First-principles data

ωB97M-V//r2SCAN+rVV10 run on H-terminated Si0.5Ge0.5(001)-(2×1) at the in-plane lattice parameter of Si (−2.0% strain), reaction Si3H8(g) + H* → SiH3* + Si2H6(g) (exchange with a surface group; the molecule's Si atom gives one of its own H atoms to the leaving group, and takes the surface's) at a surface Si atom, 2.36 nm² surface cell (remark: not checked against measurements; one random arrangement of the alloy) finished: adsorption energy before reaction (negative if bound) = -0.62 eV, reaction energy (from the separated reactants to the separated products) = -0.27 eV, reaction energy (from the separated reactants to the adsorbed products, before desorption) = -0.55 eV, desorption energy of the gaseous product = 0.28 eV
r2SCAN meta-GGA run on MoSi2 (I4/mmm), free-standing 1.65 nm diameter [110] nanowire, 72 atoms per repeat, as Mo24Si48 (remark: not checked against measurements) finished: excess energy over the bulk crystal (0 K) = 0.497 eV/atom, excess energy per nominal surface area (0 K) = 2.45 J/m²
r2SCAN meta-GGA run on Σ37 (750)[001] symmetric tilt grain boundary in fcc Al (remark: not checked against measurements) finished: work of separation to the crystal's plain, relaxed faces = 1.73 J/m², work of cleaving the perfect crystal on the boundary's planes = 2.31 J/m²
PBEsol ΔSCF on r2SCAN+rVV10 geometries run on SiO2 (amorphous, 4.1 surface OH per nm²), Si atom (in C2H8NSi; bonded to 2 H and N, and to O of the surface) of the adsorbed product of the step O-SiH(NMe2)2* → O-SiH2(NMe2)* + MeN=CH2 (earlier: SiH(NMe2)3 binds at O-H and loses NMe2 as HNMe2), areal coverage of 0.69 per square nanometer (remark: its lab check passed, but had no case like this; one small patch, and a learned potential made the glass; the surface is metastable, as it has a lower form; the product may have lower forms) finished: core-level Si 2p3/2 binding energy (from the vacuum level of the adsorbate-free surface, calibrated to one measured line) = 107.51 eV, core-level Si 2p3/2 binding-energy shift (relative to the substrate's own line) = -1.08 eV
r2SCAN molecular dynamics run on clean (0001) surface of ruthenium, one impact of a neutral 15 eV Ar atom, normal incidence, aimed 0.1 Å from the center of the widest gap in the top layer, impact parameters 1.46 and 1.58 Å to two top-layer Ru atoms, slab temperature 0 K, depth measured from the topmost host atom (negative above it) (remark: one trajectory, not a mean) finished: depth of the projectile (at 56.7 fs) = -0.89 Å, depth of the projectile (at 76 fs) = -1.54 Å, depth of the projectile (at 91.2 fs) = -2.20 Å, depth of the projectile (at 105.4 fs) = -2.85 Å, depth of the projectile (at 119.4 fs) = -3.50 Å, depth of the projectile (at 133.4 fs) = -4.15 Å
r2SCAN-D4//ωB97X-D3(BJ) run on gaseous [MgBr2]2, name: magnesium dibromide dimer (remark: this method's mean absolute error is over its lab check's limit) finished: vertical ionization energy = 9.38 eV
DFT (PBEsol) run on orthorhombic TiSi2 (titanium disilicide) (Fddd), randomly placed P atoms on Si sites, c = 11.9/100 per lattice site, or 18% relative to Si sites only finished: typical distance from P to the nearest P = 2.89 Å, typical distance from P to the nearest Ti = 2.49 Å, typical distance from P to the nearest Si = 2.48 Å, typical distance from Ti to the nearest Ti = 3.12 Å, typical distance from Ti to the nearest Si = 2.53 Å, typical distance from Si to the nearest Si = 2.48 Å
r2SCAN+rVV10 run on substoichiometric polar Pca2_1 Hf0.5Zr0.5O2 with uncompensated oxygen vacancies occupying 1.56% of the O sublattice, zero stress, single Hf16Zr16O63 SQS, homogeneous polarization switching via the tetragonal phase finished: mean travel of the anions relative to the cations = 0.592 Å, effective charge of an anion over its travel = -1.96 e
r2SCAN with semicore states run on a-InGaZnO4, O atom (bonded to 2 In, 1 Ga and 1 Zn at 1.87 to 2.24 Å), quenched sample no. 2, free of defects (remark: such values missed their lab check; a learned potential made the glass) finished: quadrupole coupling C_Q of ¹⁷O = 2.21 MHz
r2SCAN with HSE06 band edges run on fluorite calcium difluoride, oxygen interstitial (O_i) (remark: a lower state may be missing; the guest may have taken a host atom's site; the host's gap may be too narrow) finished: transition level above valence band (0/-1) = 3.75 eV, transition level below conduction band (0/-1) = 5.69 eV, transition level above valence band (-1/-2) = 5.06 eV, transition level below conduction band (-1/-2) = 4.38 eV
CCSD(T)//PBE0-D3(BJ) run on the gas-phase reaction Al(N(CH3)2)Br2 → Al(CH3NCH2)Br2 + H (remark: not checked against measurements) finished: reaction enthalpy at 298 K = 386.9 kJ/mol
r2SCAN meta-GGA run on non-crystalline Ga-Zn oxide of metal composition Ga:Zn = 5:1, O atom (bonded to 3 Ga at 1.86 to 1.92 Å) (the 3rd highest in coupling of 3 such), quenched sample no. 2, free of defects (remark: such values missed their lab check; a learned potential made the glass) finished: quadrupole coupling C_Q of ¹⁷O = 5.02 MHz, field-gradient asymmetry η = 0.65
HSE06 hybrid DFT run on a Ga dangling bond (backed by three N) with added O near the interface of SiO2 on the polar faces of GaN, 0.6 Å into the GaN from interface 1, the Ga face, (0001), of GaN against SiO2 (remark: one site in one model; the site was built around H, so may be tight; a lower structure may be missing; the passivant also bonds to other atoms; not checked against measurements) finished: binding energy (positive if bound) relative to a free O atom (charge 0 before and after) = 4.07 eV, binding energy (positive if bound) relative to a free O atom (charge -1 before and after) = 6.68 eV, binding energy (positive if bound) relative to a free O atom (Fermi level at mid-gap of GaN) = 3.39 eV, binding energy (positive if bound) relative to a free O atom (Fermi level at the CBM of GaN) = 6.32 eV
RPBE//r2SCAN+rVV10 run on Si(111) with one H on every top Si atom after H→Cl exchange of 5.2 per nm², reaction H(surface) + 1/2 Cl2(g) → Cl(surface) + 1/2 H2(g), 1.15 nm² surface cell (remark: r2SCAN+rVV10 missed its lab check on metals) finished: mean reaction energy (from zero up to this coverage) = -1.48 eV
HSE06 hybrid DFT run on interstitial hydrogen near the interfaces of SiO2 on the polar basal faces of 4H-SiC, 2.4 Å into the 4H-SiC from interface 2, the C face, (000-1), of 4H-SiC against SiO2, bonded to 1 C + 1 Si at charge +1, bonded to 1 C at charge -1 (remark: one site in one model; this method missed its lab check) finished: vertical level above valence band of 4H-SiC (charge 0 to -1) = 2.71 eV, relaxation energy after the vertical transition (charge 0 to -1) = 0.64 eV, vertical level above valence band of 4H-SiC (charge -1 to 0) = 1.45 eV, relaxation energy after the vertical transition (charge -1 to 0) = 0.63 eV, mass-weighted displacement ΔQ between the charge states (0/-1) = 1.5 amu^½ Å
rev-vdW-DF2 run on supported Ru_2 cluster on bare m-ZrO2(-111), most stable structure located, not reacted with the substrate (remark: the same calculation in r2SCAN+rVV10 missed its lab check; rests on an intact structure that is metastable against reacting with the surface) finished: binding energy per atom against isolated adatoms (positive if bound) = 0.67 eV, energy to detach one atom as an isolated adatom = 1.34 eV
r2SCAN + Boltzmann transport with a constant mean free path run on tetragonal Ni4HfP2 (P42/mnm), DFT-r2SCAN optimised crystal structure (remark: this method missed its lab check) finished: ordinary weak-field Hall coefficient at 295 K (negative if electron-like) (field along a) = 0.738 ×10⁻¹⁰ m³/C, ordinary weak-field Hall coefficient at 295 K (negative if electron-like) (field along c) = 0.948 ×10⁻¹⁰ m³/C, ordinary weak-field Hall coefficient at 295 K (negative if electron-like) (averaged over directions) = 0.808 ×10⁻¹⁰ m³/C
r2SCAN+rVV10 run on rearranged, initially bare monoclinic HfO2(001) surface in which 8.5 O atoms per nm² have each been replaced by 2 F, reaction O(surface) + 2 HF(g) → 2 F(surface) + H2O(g), 1.05 nm² surface cell (remark: not checked against measurements; a rebuilt layer, which a real surface needn't reach) finished: mean reaction energy (from zero up to this coverage) = -2.17 eV, mean reaction energy (from 5.7 per nm² up to this coverage) = -1.52 eV
B2GP-PLYP-D3(BJ)//ωB97X-D3(BJ) run on gas-phase dissociative electron attachment e⁻ + Hdmpd → CH3C(CH)CH3 + CH3CCH2⁻, parent molecule: 2,4-dimethyl-1,3-pentadiene (remark: not checked against measurements) finished: thermochemical threshold energy at 0 K = 4.12 eV
HSE06 ΔSCF run on a-ZrO2/a-Al2O3 stack, O atom (bonded to 1 H at 0.98 Å and 2 Al at 1.77 to 1.92 Å; bonded to the added H; 2.6 Å into the amorphous Al2O3 from the interface) at interstitial H (charge +1; 1.6 Å into the amorphous Al2O3 from the interface) in a stack (remark: atoms' shifts narrowly missed their lab check; one small model of the interface; includes this model's interface dipole) finished: core-level O 1s binding-energy shift (relative to the mean line inside the amorphous ZrO2 without the defect) = 2.79 eV
ωB97M-V//r2SCAN+rVV10 run on (0001) surface of fluorinated α-Al2O3, 15.3 F atoms/nm², reaction Al* + 3 F* + CH3OH(g) → Al vacancy + AlF2(OCH3)(g) + HF(g) at a top Al atom (originally bonded to 3 O and 3 F), 1.37 nm² surface cell (remark: r2SCAN+rVV10 missed its lab check on which materials etch) finished: overall reaction energy per atom removed = 5.13 eV
r2SCAN-D4//PBE0-D3(BJ) run on gas-phase reaction Ru(dmpd)2 + NH3 → Ru(dmpd)(NH2) + Hdmpd, dmpd: 2,4-dimethylpentadienyl (remark: not checked against measurements) finished: reaction enthalpy at 298 K = 161.1 kJ/mol
DFT (PBEsol) run on BaPd2P2 (P4/mmm), r2SCAN structure finished: mean Fermi velocity = 8.44 ×10⁵ m/s
rev-vdW-DF2 run on reaction hfac* → CHC(CF3)O* + CF3CO* on Rh(111), hfac: hexafluoroacetylacetonate (remark: not checked against measurements) finished: reaction energy (each species adsorbed separately) = -0.02 eV